First-principles data

amorphous indium gallium zinc oxide with an atomic ratio of In:Ga:Zn = 4:1:1, O atom (neighbours Zn at 1.97 Å (which has 4 O), In at 2.17 Å (5 O), In at 2.25 Å (6 O), In at 2.33 Å (6 O)), quenched structure 1, no defects, broadening of 1 eV, energy axis shifted so the ZnO peak matches experiment
functional: r2SCAN with a full core hole
remark: such values missed their lab check; a learned potential made the glass
O K-edge absorption onset at a cross section of 0.25 Mb: 531.40 eV
O K-edge XAS centroid (528–548 eV): 538.03 eV
O K-edge XAS peak position (1st of 4 peaks): 533.3 eV
energy of the 2nd of 4 peaks in the O K-edge XANES: 536.2 eV
position of the 3rd of 4 oxygen K-edge X-ray absorption peaks: 539.7 eV
O K-edge XAS peak position (4th of 4 peaks): 543.2 eV

reaction Ni(iPr-amd)2* → Ni(CH3CH(CH2)NC(CH3)NCH(CH3)CH3)(iPr-amd)* + H* on Al/Ni-terminated NiAl(110), iPr-amd: N,N'-diisopropylacetamidinate
functional: optB88-vdW//rev-vdW-DF2
remark: the same calculation in rev-vdW-DF2 missed its lab check
Ea from the adsorbed reactant: 1.09 eV
apparent activation barrier, referenced to the gas-phase reactant: -1.27 eV

FeI2(CO)2⁻ formation through loss of neutral CO in DEA to gaseous FeI2(CO)3
functional: PBE0-D3(BJ)//ωB97X-D3(BJ)
remark: not checked against measurements; a ground state's spin is unsure
reaction threshold energy from thermochemistry at 0 K: -2.52 eV

4H-SiC, nearest-neighbor H(i)–C(Si) pair, 4H phase, q = +1, Si lattice site with 4 Si–C distances of 1.88–1.89 Å
functional: r2SCAN
remark: such values missed their lab check
initial-state C 1s BE shift vs. pristine bulk (one atom, 0.8 Å from defect center): 4.44 eV
initial-state contribution to the C 1s XPS binding-energy shift from the pristine crystal, averaged over 3 atoms 1.8 Å from the defect centre: 1.68 eV
initial-state C 1s BE shift vs. pristine bulk (one atom, 1.9 Å from defect center): 0.06 eV
initial-state C 1s BE shift vs. pristine bulk (one atom, 3.1 Å from defect center): 0.40 eV